Computed values

formula & space group & case & method & remark & result & experiment \\
\hline
Sn7C & P-43m & - & PBE & - & volume 30.8 Å³/atom & - \\
Sr2HfZrO6 & P4/mbm & - & PBEsol & - & energy relative to the I4/m order 0.117 meV/atom & - \\
CdPbAsCl & P3m1 & 1.5 GPa & vdW-DF-cx & - & volume 25.6 Å³/atom & - \\
Y3Sc2In3N8 & Cm & +3% biaxial strain in the (010) plane, other dimensions held & r2SCAN & - & mean distance to the nearest neighbour 2.362 Å; shortest distance from In to its first shell of neighbours 2.345 Å; longest distance from In to its first shell of neighbours 2.498 Å & - \\
LaScMn2O6 & P-3m1 & - & PBEsol & - & magnetic moment 0.80 μB/atom & - \\
ordered K0.5Li0.5TaO3 & R3 & biaxially strained by +2.4% in the (0001) plane & rev-vdW-DF2 & - & electron effective mass 0.72 m_e & - \\
ordered W0.5Mo0.5Se3 & P4mm & - & rSCAN & doubtful: it includes the strain energy of another functional's geometry & formation energy 0.09 eV/atom & - \\
ordered Hf0.5Zr0.5C & R-3m & biaxially strained by -1.2% in the (0001) plane & SevenNet-0 (machine-learned potential) & - & energy relative to the unstrained cell 5.231 meV/atom; mean in-plane stress, positive in tension -5.492 GPa & - \\
Ag3Bi2SbSe6 & P-3m1 & +3.6% shear deformation between [1-100] and [0001] & PET-MAD-S 1.6 (machine-learned potential) & - & energy relative to the unstrained cell 1.678 meV/atom; shear stress 0.621 GPa & - \\
ordered Na0.75Li0.25NbO3 & C2 & - & r²SCAN+D3(BJ)-ATM & - & theoretical band gap 4.21 eV & - \\
RhCo3 & Pmm2 & +3% [001] uniaxial strain & PBE & - & magnetic moment 1.42 μB/atom & - \\
tin dioxide & Fd-3m & - & PBEsol & - & theoretical band gap 1.59 eV & SnO2 (rutile, P42/mnm): band gap 3.6 eV (direct, low temperature) \\
Li2IrGa & F-43m & - & optB88-vdW & without LO-TO splitting & highest zone-center phonon 430 cm-1 & - \\
ZrTaMoSi6 & P2 & - & r2SCAN & - & formation energy -0.44 eV/atom & - \\
ordered Al0.5In0.5N & Cm & - & PBEsol & - & hole mass (harmonic mean over directions) 0.384 m_e & - \\
BiAlS3 & P21/m & - & PET-OMat-S (machine-learned potential) & - & shear modulus (Hill average) 23.29 GPa; Young's modulus (Hill average) 58.66 GPa; Poisson's ratio (Hill average) 0.259; longitudinal speed of sound in a polycrystal 3.951 km/s; transverse speed of sound in a polycrystal 2.253 km/s; elastic Debye temperature 258.3 K & - \\
ordered Hf0.5Ti0.5O2 & Cm & biaxially strained by +1% in the (010) plane & PW91 & doubtful & hole mass (harmonic mean over directions) 5.001 m_e & - \\
ScSbSe3 & Immm & 4 GPa & PBE & - & density of states within about 0.2 eV of the Fermi level 0.463 states/eV per atom & - \\
ordered Sn0.25Si0.25Ge0.5O2 & P2/m & +2.25% shear deformation between [001] and [010] & PET-MAD-S 1.6 (machine-learned potential) & - & lowest optical phonon at the zone centre (negative if imaginary) 149.5 cm⁻¹ & - \\
lead selenide & P63/mmc & - & PBE & - & hole mass (harmonic mean over directions) 0.258 m_e & PbSe (halite, Fm-3m): hole mass 0.34 m_e \\
Ce2SnS5 & Pbam & - & PBEsol & - & magnetic moment 0.17 μB/atom & - \\
PdNi3GeSi & Pmma & 4.5 GPa & revPBE & - & density of states within about 0.4 eV of the Fermi level 0.570 states/eV per atom & - \\
ordered Mg0.5Zn0.5O & P3m1 & biaxially strained by +1.5% in the (0001) plane & PET-OMat-S+D3(BJ) (machine-learned potential) & - & energy relative to the unstrained cell 2.885 meV/atom; mean in-plane stress, positive in tension 2.518 GPa & - \\
ordered AlP0.75As0.25 & I-42m & - & rSCAN & - & lowest optical phonon at the zone centre (negative if imaginary) 137.0 cm⁻¹ & - \\
ordered Cd0.25Mg0.25Zn0.5Te & Pmm2 & +4.5% [010] uniaxial strain & PBE & - & longest distance from Cd to its first shell of neighbours 2.871 Å; mean transverse strain -1.323 % & - \\
RuZr3Ni2Si3 & P3m1 & - & PBE & doubtful & density of states within about 0.2 eV of the Fermi level 0.249 states/eV per atom & - \\
La3AlGe & Pm-3m & - & PBEsol & - & density of states within about 0.2 eV of the Fermi level 1.057 states/eV per atom; shear modulus (Hill average) 22.63 GPa; Young's modulus (Hill average) 57.78 GPa; elastic constant C11 107.8 GPa; elastic constant C12 10.75 GPa; elastic constant C44 12.81 GPa & - \\
HT-clinoenstatite magnesium metasilicate & - & -2% [010] uniaxial strain & PBEsol & - & hole mass (harmonic mean over directions) 3.247 m_e; energy relative to the unstrained cell 1.794 meV/atom; uniaxial stress, positive in tension -2.449 GPa & - \\
ordered Al0.75Ga0.25Sb0.5As0.5 & Pmm2 & - & PBEsol & - & hole mass (harmonic mean over directions) 0.140 m_e; shear modulus (Hill average) 33.75 GPa; Young's modulus (Hill average) 85.50 GPa; Poisson's ratio (Hill average) 0.267; Vickers hardness (empirical estimate) 5.097 GPa & - \\
ordered Ta0.5Nb0.5P & Pmm2 & - & LDA & - & volume 15.3 Å³/atom & - \\
Co4ZnGe3 & R3 & - & MACE-MPA-0 (machine-learned potential) & - & shear modulus (Hill average) 80.22 GPa; Young's modulus (Hill average) 207.1 GPa; elastic constant C11 289.0 GPa; elastic constant C12 119.2 GPa; elastic constant C13 103.6 GPa; elastic constant C33 258.8 GPa & - \\
ordered PbHf0.5Zr0.5O3 & Fm-3m & using the Pb2HfTiO6 cell parameters & SCAN & - & electron effective mass 0.27 m_e & - \\